DFT results

Formula; Space group; Functional; Result
Al11 Mg18; Cm, monoclinic; r²SCAN; atomic volume 20.0 Å3/atom
F12 Fr2 Mo3 Na1; R-3m, rhombohedral; r2SCAN+U; "average QTAIM charge of Fr 0.96 e; average QTAIM charge of Na 0.91 e; average QTAIM charge of Mo 2.18 e; average QTAIM charge of F -0.78 e"
La1 N3 Nb2; Immm, orthorhombic; r²SCAN; "average QTAIM charge of La 1.68 e; average QTAIM charge of Nb 1.76 e; average QTAIM charge of N -1.73 e"
Ga1 Pt1 Th1; P-62m, hexagonal; r²SCAN; "number of electrons in occupied 6d states per Th atom 2.7; EF-referenced center of mass of the occupied Th 6d partial DOS -3.07 eV; number of electrons in occupied 5f states per Th atom 0.6; EF-referenced center of mass of the occupied Th 5f partial DOS -2.25 eV; number of electrons in occupied 5d states per Pt atom 8.7; EF-referenced center of mass of the occupied Pt 5d partial DOS -4.12 eV"
SrGa4Al2; Immm; r²SCAN; "CIELAB lightness L* 84; color coordinate a* -2; yellowness (b*) 2; CIELAB chroma 3"
K2BaNp2S7; I4/mmm; r2SCAN+rVV10; "ΔE_hull 133 meV per atom; E_coh per atom 4.61 eV per atom; ρ_calc 4.39 g/cm3"
Fe2 Ge2 Mn1; Pmma, orthorhombic; r²SCAN; "number of electrons in occupied 3d states per Mn atom 5.7; EF-referenced center of mass of the occupied Mn 3d partial DOS -2.69 eV; number of electrons in occupied 3d states per Fe atom 6.8; EF-referenced center of mass of the occupied Fe 3d partial DOS -2.82 eV; number of electrons in occupied 4s states per Ge atom 1.5; EF-referenced center of mass of the occupied Ge 4s partial DOS -9.29 eV"
K3YAc2O6; C2/m; r²SCAN; valence-band separation Ev1 − Ev2 0.00 eV
CsSiHTeSe; Cm; r2SCAN+rVV10; "hole effective mass along [010] 0.39 m_e; effective hole mass along a direction tilted 10° from the normal to the a–b plane 4.3 m_e; effective mass of holes at 10° to the a-axis 12 m_e"
Co2RuGaC; P4/mmm; r²SCAN; "modulus of rigidity (G) 117 GPa; modulus of elasticity 300 GPa; Poisson ratio (ν) 0.28; ρ_calc 8.91 g/cm3; bulk modulus −V(∂P/∂V) 226 GPa; universal anisotropy index A^U 0.32"
Ca2 O7 V2; P-1, triclinic; r2SCAN shifted to the HSE06 gap; "n(589 nm) at 17° from c 1.98; index of refraction at 589 nm along a principal axis tilted 50° from a 2.08; refractive index at 589 nm in a direction 27° from the b axis 2.08"
Bi1 Ca1 Ga1 O5; C2/c, monoclinic; r²SCAN; "ΔE_hull 2 meV per atom; E_coh per atom 4.60 eV per atom; ρ_calc 6.04 g/cm3; energy of formation including the spin-orbit interaction -1.869 eV per atom"